DFT results

## gaseous YCl3(NCMe)⁺, doublet, cation of: (acetonitrile)trichloroyttrium
ωB97X-D3(BJ) results
maximum Hirshfeld spin population on a single Cl atom: 0.50
Hirshfeld spin population on the acetonitrile ligand: 0.00

## gaseous IrCl3(NH2), name: amidotrichloroiridium
ωB97X-D3(BJ) results
maximum Hirshfeld spin population on a single Cl atom: 0.16
Hirshfeld spin population ρs(amido): -0.07